Calculated properties

| Crystal | Case | Method | Remark | Result |
|---|---|---|---|---|
| CHCHCCCH2CHC* + O* → CCHCH2CCCHC* + OH* on Ir(111) | - | RPBE//rev-vdW-DF2 | not checked against measurements | ΔE_rxn (species adsorbed separately) 0.52 eV |
| clean ruthenium (0001) surface | reaction [C2H3O2]* + Ru(chd)(CO)3 → [C2H3O2]Ru(chd)(CO)2* + CO (Ru(chd)(CO)3 = tricarbonyl(1,3-cyclohexadiene)ruthenium) at a full inhibitor layer of acetic acid (bound by AcOH → C2H3O2* + ½ H2; 7.6 per nm²), less one molecule per cell,, 1.57 nm² cell | optB88-vdW//r²SCAN+rVV10 | not checked against measurements | reaction energy before product desorption, relative to the separated reactants 1.16 eV; net reaction energy with reactants and products at infinite separation 1.36 eV |
| reaction step from Al(CH3)3Cl* and MoOCl2* to Al(CH3)2Cl* and MoO(CH3)Cl2* on the Mo(110) facet | - | optB88-vdW//rev-vdW-DF2 | this method puts whole depositions too far uphill; a pose with a barely broken bond is lower; a bond is so stretched that an adsorbate may be little more than its pieces | ΔE_rxn (species adsorbed separately) -0.73 eV |